Simulation summary

Task: estimate the HSE06 result for trigonal SrCd₂As₂ [P3̄m1].
Answer: calculated least direct gap 0.87 eV

Task: estimate the r2SCAN, from the optical spectrum result for orthorhombic Ta₃CAs [Cmcm].
Answer: plasma energy of the free electrons 4.71 eV